alpha-cristobalite SiO2 (101) surface carrying 4.9 × 10¹⁴ single silanols/cm², band of the bend of CH bonded to two C and Ir (mixed with the C-C stretch of CH bonded to two C and Ir; scissor of CH2 bonded to two C; the highest in wavenumber of 8 such; one mode per cell) at the reacting site after the step O-H* + Ir(EtCp)(cod) → O-Ir(cod)* + EtCpH (cod = 1,5-cyclooctadiene), computational cell 1.6 nm² in area / PBEsol (remark: not checked against measurements; another conformer than in r2SCAN+rVV10; the product may have lower forms; rough, from few k-points) / infrared intensity (per cell, summed over both in-plane directions) 2.6 km/mol
fully passivated Si(100)-2×1 with one NH2 on each dimer atom along one side of the row and one H on each along the other, band of the Mo-Cl stretch of Cl bonded to Mo (mixed with the wag of NH2 bonded to Si; motion of the slab's own bonds; 2 modes per cell) at the reacting site after the step N-H* + MoO2Cl2 → N-MoO2Cl* + HCl, computational cell 1.2 nm² in area / rev-vdW-DF2 (remark: not checked against measurements; the product may have lower forms) / infrared intensity (per cell, field normal to the surface) 29 km/mol
hydroxylated α-Al2O3(0001) surface with 15.3 bridging OH groups per nm², band of the bend of CH bonded to two C and Ru (mixed with the bend of OH bonded to two Al; the 5th highest in wavenumber of 5 such; 5 modes per cell) at the reacting site after the step O-H* + Ru(EtCp)2 → O-Ru(EtCp)* + EtCpH, computational cell 1.4 nm² in area / PBEsol (remark: not checked against measurements; the product may have lower forms; rough, from few k-points) / infrared intensity (per cell, summed over both in-plane directions) 320 km/mol
a-InGaZnO4 terminated by OH at an areal density of 6.9 nm⁻², band of the O-H stretch of hydrogen-bonded OH bonded to two Zn (one mode per cell) at the reacting site after the step O-H* + O-WF5* → (O)2WF4* + HF (earlier: WF6 binds at O-H and loses F as HF), computational cell 1.2 nm² in area / PBEsol (remark: not checked against measurements; one small patch, and a learned potential made the glass; the product may have lower forms; rough, from few k-points) / infrared intensity (per cell, summed over both in-plane directions) 700 km/mol
Ge(111), with one H on each top Ge atom, band of the bend of GeH bonded to three Ge (18 modes per cell), 1.2 nm² cell / r2SCAN+rVV10 (remark: not checked against measurements) / infrared intensity (per cell, field normal to the surface) 0.0 km/mol
TiN(111) with the next N layer sites fully taken by O and one third of the O capped with H, band of the antisymmetric Ti-O stretch of OH bonded to three Ti (8 modes per cell), computational cell 0.9 nm² in area / rev-vdW-DF2 (remark: not checked against measurements; an idealized termination) / infrared intensity (per cell, field normal to the surface) 0.0 km/mol
β-Si3N4(0001) with surface densities of 6.0 nm⁻² for NH2 and 6.0 nm⁻² for NH, band of the Ru-C stretch of CH bonded to two C and Ru (mixed with the Ru-C stretch of C bonded to three C and Ru; one mode per cell) at the reacting site after the step N-H* + Ru(EtCp)(dmpd) → N-Ru(EtCp)* + Hdmpd (dmpd = 2,4-dimethylpentadienyl), computational cell 1.5 nm² in area / rev-vdW-DF2 (remark: not checked against measurements; the product may have lower forms; less sure, as it couples to atoms that were held) / infrared intensity (per cell, field normal to the surface) 0.7 km/mol
(0001)-oriented SiC (4H polytype) with one hydrogen atom bonded to each uppermost silicon atom, band of the antisymmetric deformation of CH3 bonded to Si (6 modes per cell) at the reacting site after the step Si-H* + SiMe3(NMe2) → Si-SiMe3* + HNMe2, computational cell 1.0 nm² in area / r2SCAN+rVV10 (remark: not checked against measurements; the product may have lower forms) / infrared intensity (per cell, field normal to the surface) 4.5 km/mol
Ru(0001) surface with a (2×2) overlayer of O in hcp hollows at 0.25 ML coverage, band of the C-C stretch of CH bonded to two C and Ru (mixed with the bend of CH bonded to two C and Ru; the highest in wavenumber of 3 such; 3 modes per cell) at the reacting site after the step RuCp2 → C10H9Ru* + H* (RuCp2 dissociates at a C-H bond of a ring), computational cell 1.0 nm² in area / r2SCAN+rVV10 (remark: not checked against measurements; the product may have lower forms) / infrared intensity (per cell, field normal to the surface) 0.2 km/mol
clean Ir(111), band of the symmetric N-C stretch of CH3 bonded to N (one mode per cell) at the reacting site after the step SiMe3* → SiMe2* + Me* (earlier: SiMe3(NMe2) dissociates at its bond to NMe2), computational cell 1.0 nm² in area / rev-vdW-DF2 (remark: not checked against measurements; the product may have lower forms) / infrared intensity (per cell, field normal to the surface) 3.6 km/mol
hydroxylated monoclinic HfO2(-111), with 2.3 terminal OH and 2.3 bridging OH per nm², band of the bend of OH bonded to two Hf (the lower in wavenumber of 2 such; 3 modes per cell) at the reacting site before the step O-H* + TaCl5 → O-TaCl4* + HCl, 1.3 nm² cell / PBEsol (remark: not checked against measurements) / infrared intensity (per cell, field normal to the surface) 62 km/mol
AlN(10-10) passivated with one NH2 group on every outermost Al and one H atom on every outermost N, band of the symmetric N-H stretch of weakly hydrogen-bonded NH2 bonded to Al (2 modes per cell) at the reacting site after the step N-H* + N-Hf(NH2)3* → (N)2Hf(NH2)2* + NH3 (earlier: HfCl4 binds at N-H and loses Cl as HCl, then NH3 replaces the grafted group's Cl with NH2, releasing HCl (three times)), computational cell 0.9 nm² in area / PBEsol (remark: not checked against measurements; the product may have lower forms; rough, from few k-points) / infrared intensity (per cell, summed over both in-plane directions) 28 km/mol
bare Mo(110), band of the C-C stretch of CH2 bonded to C and two Mo (mixed with the wag of CH2 bonded to C and two Mo; one mode per cell) at the reacting site after the step Et* → CH2=CH2* + H* (earlier: Et is adsorbed alone), 1.1 nm² cell / PBEsol (remark: not checked against measurements; the product may have lower forms) / infrared intensity (per cell, field normal to the surface) 1.0 km/mol
Si0.5Ge0.5(100) decorated with OH on each dimer's Si atom and H on its Ge atom, zigzag along the row, band of the O-H stretch of OH bonded to Si (one mode per cell) at the reacting site after the step O-H* + Hf(NMe2)4 → O-Hf(NMe2)3* + HNMe2, computational cell 1.2 nm² in area / r2SCAN+rVV10 (remark: not checked against measurements; one random arrangement of the alloy; the product may have lower forms) / infrared intensity (per cell, field normal to the surface) 9.5 km/mol